Relaxed structures from a DFT study of As on Al's site at the Al core of the 90° Shockley partial in AlAs (F-43m)

They can include metastable forms and reference structures, such as a clean host or a free molecule. Learned potentials proposed many of the starting structures, and made any amorphous part.

The defect in the dipole's cell (Al287As289, charge +2), relaxed in r2SCAN:
576
Lattice="19.6482 -19.728 0.0167 22.0094 19.728 -0.0284 0 0 16.0645" pbc="T T T"
Al 22.724 -16.015 0.013
As 15.678 -13.554 0.011
Al 18.004 -12.731 0.011
As 10.991 -10.266 0.025
As 17.978 -10.267 0.009
Al 20.3 -9.447 0.007
As 20.342 -6.985 0.009
As 27.23 -6.999 0.003
Al 15.723 -6.152 0.001
Al 22.662 -6.158 0.004
Al 29.539 -6.215 0.024
Al 8.616 -6.135 0.023
As 36.278 -3.799 -0.007
As 8.527 -3.661 0.025
As 15.857 -3.692 -0.001
As 22.796 -3.695 0.003
As 29.606 -3.748 0.019
Al 3.811 -2.868 0.014
Al 18.222 -2.87 0.003
As 18.584 -0.427 0
Al 1.108 0.421 0.003
Al 7.862 0.456 0.049
As 35.474 2.834 0.01
As 21.201 2.877 -0.003
As 14.418 3.005 0.002
Al 23.532 3.717 -0.005
Al 37.798 3.712 -0.015
Al 16.708 3.762 0.004
As 30.653 6.118 0.04
As 16.755 6.199 0.008
As 23.639 6.175 0
Al 19.056 7.005 0.001
Al 25.969 6.99 0.006
Al 32.989 6.971 0.006
As 12.155 9.419 -0.012
As 19.068 9.455 0.007
As 26.003 9.456 0.002
Al 14.459 10.216 0.03
Al 21.369 10.284 -0.002
Al 28.33 10.278 0.014
As 21.324 12.744 -0.007
As 28.304 12.75 -0.003
Al 16.721 13.481 -0.002
Al 23.631 13.567 -0.01
As 23.512 16.028 -0.024
Al 18.884 16.829 -0.023
As 3.461 -0.414 0.055
Al 30.637 3.635 0.101
As 14.43 12.661 0.075
Al 31.923 -3.02 0.232
Al 14 0.608 0.242
As 32.479 -0.611 0.746
Al 11.678 0.635 1.363
As 34.781 -0.617 1.75
As 12.264 -3.574 1.859
As 28.852 -0.473 1.944
Al 24.375 0.43 1.937
As 10.976 2.938 1.93
As 16.977 -16.84 2.012
Al 19.288 -16.011 2.016
As 19.172 -13.555 2.016
As 26.06 -13.514 1.991
Al 14.478 -12.759 2.021
Al 21.48 -12.731 2.015
As 14.476 -10.275 2.016
As 21.45 -10.274 2.012
As 28.339 -10.279 1.992
Al 30.654 -9.523 2.01
Al 9.828 -9.406 2.036
Al 16.813 -9.447 2.019
Al 23.755 -9.443 2.012
As 30.644 -7.091 2.015
As 16.858 -6.976 2.024
As 23.79 -6.988 2.011
As 9.843 -6.908 2.027
Al 19.197 -6.159 2.018
Al 26.099 -6.182 2.007
Al 12.192 -6.071 1.954
As 5.031 -3.672 2.027
As 19.334 -3.696 2.023
As 26.198 -3.721 2.002
Al 35.151 -3.049 2.018
Al 21.675 -2.859 2.007
Al 28.504 -2.932 2.018
Al 14.713 -2.819 1.988
As 22.022 -0.409 1.991
Al 17.55 0.414 2.036
Al 39.324 0.435 1.965
As 4.216 2.872 2
As 17.775 2.871 2.012
As 24.697 2.879 1.994
Al 34.198 3.588 2.022
Al 20.08 3.709 2.011
Al 27.064 3.683 2.004
Al 6.462 3.776 1.987
Al 13.244 3.813 1.979
As 34.15 6.085 2.004
As 13.301 6.239 2.008
As 20.18 6.166 2.01
As 27.143 6.152 2.01
Al 8.71 7.013 1.956
Al 15.613 6.994 2.018
Al 22.491 7.002 2.009
As 15.615 9.434 2.033
As 29.516 9.449 2.023
As 22.523 9.464 2.008
Al 17.912 10.256 2.017
Al 24.84 10.289 2.009
As 17.869 12.708 2.017
As 24.811 12.755 2.001
Al 20.158 13.548 2.003
Al 27.13 13.588 2.008
As 20.039 16.008 1.987
Al 22.324 16.85 1.984
As 21.999 19.306 1.976
Al 32.935 -6.309 2.125
Al 7.353 -2.805 2.07
As 15.268 -0.421 2.068
Al 4.638 0.43 2.053
Al 29.487 6.961 2.051
As 7.032 -0.351 2.182
As 31.767 2.784 2.156
As 32.892 -3.873 2.268
Al 31.081 0.414 2.48
As 11.791 -0.398 3.658
Al 11.188 -2.771 3.925
As 38.122 -0.421 3.917
Al 27.703 0.417 3.9
Al 35.741 0.42 3.886
As 20.438 -16.85 4.023
Al 22.732 -16.017 4.029
As 15.677 -13.56 4.025
As 22.627 -13.563 4.021
Al 18.003 -12.736 4.023
Al 24.92 -12.731 4.018
As 10.992 -10.274 4.037
As 17.98 -10.274 4.022
As 24.884 -10.285 4.016
Al 20.301 -9.453 4.021
Al 27.188 -9.492 4.005
Al 13.315 -9.401 4.016
As 27.187 -7.055 4.013
As 20.344 -6.992 4.02
As 13.338 -6.906 3.996
Al 29.502 -6.339 4.023
Al 22.661 -6.161 4.018
Al 15.7 -6.123 4.028
Al 8.68 -6.019 4.038
As 29.493 -3.92 4.008
As 36.286 -3.772 4.049
As 15.803 -3.654 4.04
As 22.789 -3.702 4.013
As 8.711 -3.497 4.042
Al 3.79 -2.876 4.026
Al 18.19 -2.852 4.027
Al 25.107 -2.877 4.007
As 3.446 -0.423 4.012
As 25.401 -0.421 3.98
Al 1.122 0.426 3.994
Al 14.09 0.4 4.038
Al 20.919 0.424 4.03
As 28.215 2.841 4.034
As 14.328 2.867 3.964
As 21.211 2.876 4.015
As 35.454 2.862 4.009
As 7.562 3.018 3.997
Al 16.631 3.694 4.008
Al 23.542 3.712 4.006
Al 37.795 3.705 3.987
Al 9.856 3.801 3.956
As 16.726 6.149 4.022
As 9.859 6.238 3.956
As 23.65 6.176 4.012
Al 12.158 7.024 4.011
Al 19.031 6.976 4.017
Al 25.98 7.001 4.015
Al 32.991 6.961 4.02
As 19.056 9.431 4.019
As 12.152 9.456 4.018
As 26.023 9.474 4.013
Al 14.468 10.211 4.049
Al 21.358 10.27 4.016
Al 28.353 10.316 4.023
As 21.316 12.73 4.01
As 28.359 12.805 4.009
Al 16.724 13.499 4.033
Al 23.621 13.557 4.007
As 23.498 16.016 3.993
Al 18.882 16.852 3.986
As 18.571 -0.409 4.085
As 30.649 6.111 4.083
As 14.45 12.644 4.092
Al 30.623 3.629 4.152
Al 31.703 -3.045 4.27
Al 8.039 0.623 4.276
As 31.189 -0.625 4.805
Al 10.368 0.619 5.358
As 28.877 -0.62 5.78
As 34.809 -0.48 5.926
Al 39.303 0.424 5.936
As 10.986 2.942 5.926
As 16.958 -16.85 6.025
Al 19.276 -16.021 6.031
As 19.164 -13.563 6.033
As 26.062 -13.518 6.037
Al 14.511 -12.715 6.033
Al 21.476 -12.74 6.031
As 21.444 -10.282 6.03
As 28.339 -10.269 6.015
As 14.489 -10.241 6.024
Al 23.75 -9.457 6.024
Al 30.649 -9.497 6.042
Al 9.828 -9.407 6.043
Al 16.825 -9.437 6.028
As 16.868 -6.973 6.024
As 23.776 -7.004 6.027
As 9.841 -6.911 6.04
Al 19.204 -6.159 6.027
Al 26.086 -6.215 6.024
Al 12.186 -6.063 6.022
As 26.16 -3.763 6.023
As 5.006 -3.705 6.024
As 19.341 -3.7 6.024
As 12.246 -3.57 6.019
Al 28.468 -3.04 6.006
Al 21.68 -2.864 6.023
Al 35.127 -2.944 6.038
Al 7.314 -2.815 6.029
As 22.031 -0.416 6.032
Al 24.354 0.442 6.007
As 4.213 2.878 6.022
As 17.744 2.866 6.021
As 24.681 2.889 6.021
Al 13.272 3.737 5.975
Al 20.065 3.697 6.018
Al 27.034 3.706 6.02
Al 6.477 3.767 6.024
As 13.296 6.183 6.002
As 20.174 6.157 6.023
As 27.133 6.169 6.03
As 34.197 6.165 6.027
Al 8.711 7.019 5.973
Al 15.6 6.977 6.03
Al 22.488 6.99 6.019
As 22.519 9.452 6.022
As 29.51 9.464 6.037
Al 17.912 10.24 6.028
Al 24.836 10.275 6.021
As 17.878 12.69 6.029
As 24.8 12.738 6.013
Al 20.16 13.554 6.016
Al 27.118 13.566 6.011
As 20.039 16.017 5.997
Al 22.327 16.857 5.999
As 22.012 19.317 5.973
As 30.643 -7.062 6.053
Al 32.945 -6.298 6.111
Al 14.661 -2.797 6.063
As 6.743 -0.414 6.096
Al 4.471 0.42 6.057
Al 17.373 0.422 6.076
Al 34.276 3.7 6.052
Al 29.475 6.984 6.067
As 15.612 9.421 6.053
As 32.91 -3.859 6.198
As 14.973 -0.349 6.191
As 31.945 2.836 6.174
Al 32.596 0.456 6.489
As 10.222 -0.399 7.658
Al 10.836 -2.781 7.928
Al 27.944 0.422 7.915
Al 35.963 0.4 7.887
Al 9.875 3.791 7.92
As 20.434 -16.852 8.042
Al 22.728 -16.017 8.04
As 15.678 -13.553 8.043
As 22.632 -13.559 8.04
Al 18.004 -12.73 8.042
Al 24.919 -12.699 8.032
As 17.978 -10.266 8.04
As 24.899 -10.252 8.035
Al 27.207 -9.452 8.023
Al 13.321 -9.417 8.038
Al 20.3 -9.447 8.038
As 20.342 -6.985 8.039
As 27.231 -7 8.035
As 13.361 -6.933 8.019
Al 22.662 -6.158 8.035
Al 8.61 -6.13 8.048
Al 15.718 -6.148 8.035
As 36.279 -3.796 8.026
As 8.522 -3.668 8.046
As 15.85 -3.689 8.028
As 22.796 -3.695 8.033
Al 3.811 -2.867 8.039
Al 18.215 -2.869 8.036
Al 25.119 -2.864 8.025
As 18.564 -0.424 8.037
As 25.561 -0.417 7.954
As 38.267 -0.433 7.973
Al 1.102 0.421 8.047
Al 7.937 0.421 8.038
Al 20.893 0.426 8.02
As 35.474 2.834 8.042
As 7.631 2.885 7.999
As 21.196 2.876 8.029
As 28.246 2.862 8.006
As 14.398 3.007 8.014
Al 23.528 3.716 8.027
Al 37.797 3.713 8.018
Al 16.692 3.756 8.032
As 9.856 6.225 7.974
As 16.754 6.195 8.039
As 23.636 6.174 8.033
Al 12.164 6.996 8.004
Al 19.054 7.003 8.033
Al 25.967 6.989 8.039
Al 32.989 6.974 8.037
As 12.158 9.429 8.02
As 19.068 9.453 8.039
As 26.001 9.454 8.034
Al 21.369 10.283 8.03
Al 28.327 10.277 8.045
As 21.324 12.743 8.026
As 28.301 12.745 8.027
Al 16.723 13.484 8.03
Al 23.631 13.566 8.021
As 23.513 16.027 8.008
Al 18.885 16.83 8.01
As 10.99 -10.262 8.056
Al 29.54 -6.216 8.055
As 29.607 -3.749 8.052
As 3.448 -0.417 8.103
Al 30.637 3.636 8.133
As 30.653 6.119 8.072
Al 14.462 10.222 8.06
As 14.432 12.666 8.107
Al 31.923 -3.02 8.264
Al 13.986 0.611 8.298
As 32.479 -0.611 8.778
Al 11.613 0.654 9.354
As 34.781 -0.617 9.782
As 12.252 -3.529 9.906
As 10.976 2.968 9.926
As 16.976 -16.84 10.045
Al 19.287 -16.009 10.048
As 19.171 -13.554 10.047
As 26.068 -13.531 10.028
Al 21.479 -12.73 10.043
As 14.476 -10.273 10.046
As 21.451 -10.273 10.043
As 28.338 -10.272 10.029
Al 30.655 -9.522 10.041
Al 16.814 -9.447 10.049
Al 23.756 -9.443 10.042
As 30.644 -7.09 10.049
As 23.79 -6.989 10.042
Al 19.198 -6.16 10.048
Al 26.099 -6.183 10.039
Al 12.188 -6.044 9.999
As 26.199 -3.721 10.034
Al 21.677 -2.859 10.037
Al 28.505 -2.933 10.05
Al 14.715 -2.83 10.024
As 28.853 -0.474 9.975
As 22.023 -0.409 10.019
Al 24.376 0.43 9.967
Al 39.318 0.435 10
As 4.229 2.873 10.032
As 17.769 2.868 10.04
As 24.697 2.879 10.025
Al 20.077 3.707 10.042
Al 27.064 3.683 10.035
Al 6.485 3.754 9.973
Al 13.248 3.823 9.989
As 34.149 6.086 10.036
As 13.301 6.246 10.032
As 20.178 6.165 10.043
As 27.143 6.153 10.042
Al 8.708 7.023 9.976
Al 15.615 6.996 10.045
Al 22.49 7.001 10.042
As 22.522 9.463 10.041
Al 17.913 10.256 10.048
Al 24.84 10.289 10.041
As 17.869 12.708 10.049
As 24.811 12.756 10.033
Al 20.159 13.548 10.035
Al 27.131 13.588 10.035
As 20.038 16.007 10.02
Al 22.324 16.849 10.014
As 21.99 19.304 10.014
Al 14.477 -12.757 10.052
Al 9.831 -9.402 10.067
As 16.859 -6.977 10.053
As 9.844 -6.902 10.055
As 5.031 -3.669 10.057
As 19.336 -3.697 10.051
Al 35.151 -3.049 10.051
Al 7.357 -2.816 10.083
As 15.242 -0.428 10.123
Al 4.64 0.433 10.085
Al 17.538 0.411 10.081
Al 34.198 3.589 10.054
Al 29.488 6.963 10.083
As 15.616 9.436 10.065
As 29.517 9.451 10.054
Al 32.935 -6.308 10.157
As 7.061 -0.35 10.197
As 31.767 2.784 10.188
As 32.892 -3.872 10.301
Al 31.082 0.414 10.511
As 11.743 -0.364 11.733
Al 27.705 0.418 11.931
Al 35.737 0.419 11.919
Al 9.865 3.84 11.912
Al 24.917 -12.731 12.04
As 24.884 -10.285 12.047
Al 27.186 -9.49 12.04
Al 13.316 -9.403 12.046
As 27.186 -7.053 12.048
As 13.342 -6.906 12.026
Al 22.661 -6.16 12.048
As 29.493 -3.92 12.041
As 22.79 -3.701 12.044
Al 25.108 -2.877 12.038
Al 11.147 -2.797 11.983
As 3.447 -0.423 12.041
As 25.403 -0.421 12.009
As 38.117 -0.423 11.95
Al 1.118 0.427 12.026
As 14.332 2.878 11.982
As 21.213 2.876 12.045
As 35.452 2.861 12.041
As 7.585 3.037 12.039
Al 16.647 3.696 12.041
Al 23.544 3.713 12.037
Al 37.794 3.704 12.018
As 23.65 6.176 12.044
As 9.859 6.259 11.993
Al 12.166 7.025 12.035
Al 25.98 7.001 12.047
As 26.022 9.474 12.045
Al 21.357 10.269 12.049
As 21.316 12.73 12.043
As 28.356 12.803 12.041
Al 23.621 13.556 12.038
As 23.498 16.016 12.025
Al 18.88 16.851 12.018
As 20.442 -16.849 12.054
Al 22.734 -16.011 12.053
As 15.676 -13.562 12.054
As 22.625 -13.56 12.052
Al 18.002 -12.736 12.054
As 10.992 -10.273 12.068
As 17.98 -10.275 12.053
Al 20.301 -9.453 12.051
As 20.345 -6.992 12.051
Al 29.501 -6.339 12.056
Al 15.706 -6.131 12.061
Al 8.68 -6.041 12.069
As 36.284 -3.774 12.081
As 15.815 -3.663 12.07
As 8.694 -3.513 12.073
Al 3.79 -2.878 12.054
Al 18.201 -2.857 12.059
As 18.582 -0.414 12.115
Al 14.103 0.429 12.097
Al 20.928 0.424 12.06
As 28.216 2.841 12.066
As 16.722 6.149 12.053
As 30.649 6.112 12.115
Al 19.031 6.976 12.05
Al 32.991 6.961 12.052
As 19.055 9.43 12.052
As 12.152 9.455 12.052
Al 14.469 10.209 12.08
Al 28.353 10.312 12.054
As 14.449 12.643 12.125
Al 16.723 13.498 12.066
Al 30.623 3.629 12.184
Al 31.703 -3.045 12.303
Al 7.915 0.66 12.294
As 31.189 -0.625 12.837
As 10.315 0.655 13.459
As 28.877 -0.619 13.813
As 10.958 2.987 13.939
As 12.264 -3.578 14.039
Al 28.468 -3.039 14.039
As 34.807 -0.481 13.959
Al 24.359 0.442 14.038
Al 39.3 0.424 13.967
As 4.215 2.884 14.05
Al 13.333 3.706 14.022
Al 20.072 3.698 14.05
As 13.271 6.155 14.036
Al 8.706 7.022 14.015
As 24.801 12.74 14.045
Al 20.157 13.55 14.048
Al 27.12 13.563 14.045
As 20.038 16.014 14.029
Al 22.325 16.856 14.031
As 22.008 19.316 14.002
As 16.957 -16.85 14.056
Al 19.275 -16.02 14.061
As 19.163 -13.562 14.064
As 26.057 -13.508 14.065
Al 14.512 -12.72 14.063
Al 21.472 -12.738 14.063
As 21.442 -10.281 14.062
As 28.339 -10.269 14.051
As 14.492 -10.248 14.051
Al 23.747 -9.454 14.054
Al 30.65 -9.499 14.077
Al 9.83 -9.413 14.078
Al 16.828 -9.441 14.06
As 30.642 -7.064 14.086
As 16.873 -6.978 14.057
As 23.774 -7.002 14.058
As 9.842 -6.914 14.076
Al 32.944 -6.299 14.144
Al 19.209 -6.162 14.059
Al 26.084 -6.212 14.058
Al 12.192 -6.082 14.055
As 26.159 -3.761 14.056
As 5.004 -3.704 14.058
As 19.347 -3.703 14.056
Al 21.685 -2.864 14.055
Al 35.126 -2.946 14.07
Al 7.319 -2.85 14.065
Al 14.689 -2.803 14.094
As 6.775 -0.425 14.128
As 22.04 -0.417 14.061
Al 4.473 0.429 14.073
Al 17.398 0.422 14.107
As 17.751 2.867 14.055
As 24.682 2.89 14.053
Al 27.035 3.706 14.052
Al 34.275 3.699 14.084
Al 6.469 3.786 14.073
As 20.175 6.159 14.056
As 27.134 6.17 14.062
As 34.197 6.164 14.059
Al 15.591 6.96 14.065
Al 22.489 6.992 14.052
Al 29.476 6.983 14.099
As 15.603 9.407 14.086
As 22.52 9.453 14.054
As 29.511 9.464 14.07
Al 17.906 10.232 14.061
Al 24.838 10.276 14.053
As 17.875 12.683 14.061
As 32.909 -3.86 14.231
As 14.999 -0.353 14.217
As 31.945 2.835 14.207
Al 32.595 0.456 14.522
As 10.166 -0.405 15.745
Al 10.867 -2.849 15.95
Al 27.944 0.422 15.949
Al 35.962 0.399 15.919
As 13.37 -6.953 16.043
As 25.561 -0.416 15.988
As 38.267 -0.434 16.005
Al 20.907 0.426 16.049
As 28.245 2.862 16.038
Al 9.849 3.77 16.033
As 9.857 6.205 16.004
As 20.433 -16.852 16.07
As 22.628 -13.557 16.07
Al 24.911 -12.69 16.066
As 24.896 -10.245 16.064
Al 27.206 -9.45 16.059
Al 13.326 -9.431 16.066
Al 25.119 -2.862 16.058
As 7.599 2.905 16.051
Al 12.164 6.985 16.051
